Calculations on B7NP6 in I-4m2 with r2SCAN yield a lattice constant a of 3.130 Å, a lattice constant c of 30.84 Å, a density of 3.029 g/cm³ and a mean distance to the nearest neighbour of 1.904 Å.
Calculations on MgZn4S3Se2 in Imm2 with PET-OMat-S (machine-learned potential) (remark: without LO-TO splitting) yield a highest zone-center phonon of 366 cm⁻¹.